K₄GeSe₄ (space group No. 114) | r2SCAN+rVV10 | crystal density: 3.08 g/cm^3 | formation energy with respect to competing phases: 59 meV/atom | cohesive energy per atom: 3.19 eV atom⁻¹ [lab value: K4GeSe4 (cubic): density = 3.155 g/cm³ (203 K, X-ray density)]
AgTlTe (space group No. 87) | r2SCAN+rVV10 | crystal density: 8.23 g/cm^3 | formation energy with respect to competing phases: 11 meV/atom | cohesive energy per atom: 2.91 eV atom⁻¹
NiFe₂ (space group No. 63) | DFT-r2SCAN | crystal density: 8.15 g/cm^3 | formation energy with respect to competing phases: 37 meV/atom | cohesive energy per atom: 4.70 eV atom⁻¹ | density of states at the Fermi level: 0.41 per eV per atom
lithium zinc arsenide (LiZnAs) (space group No. 129) | DFT-r2SCAN | crystal density: 4.68 g/cm^3 | formation energy with respect to competing phases: 74 meV/atom | cohesive energy per atom: 2.52 eV atom⁻¹ [lab value: LiZnAs (zincblende, F-43m): density = 4.58 g/cm³]